First-principles data

Compound; Symmetry; Theory; Remark; Formation energy per atom [eV per atom]
HgZr2I2Br2; C2/m; r2SCAN+rVV10; doubtful: it includes the strain energy of another functional's geometry; -1.24
Ru3Cu3NbTa; P4mm; DFT-PBEsol; -; -0.04
Hf2C; Fd-3m; MS-PBEl; -; -0.73
Sn3InAu4; Pmm2; optPBE-vdW; -; -0.18
AgBTe2; I-42d; DFT-HSE06; -; 0.09
Pd5GeSi4; P4/mmm; DFT-HSE06; doubtful: it includes the strain energy of another functional's geometry; -0.37
Cd4MgBeS2Se4; Cm; DFT-r2SCAN; -; -0.90
Zn4MgS3Se2; R3m; DFT-PBEsol; -; -0.87